Calculated properties

RhIr3 in Cmmm by r2SCAN => mean Bader charge (Rh) 0.15 e, mean Bader charge (Ir) -0.05 e
Li₄GeSe₄ in Cmcm by r²SCAN shifted to the HSE06 gap => theoretical onset above band gap 0.42 eV, onset of direct absorption at 10 per μm 3.38 eV, direct absorption at 589 nm 0.00 per μm, efficiency of an ideal solar cell 0.5 μm thick by direct absorption 7.2 %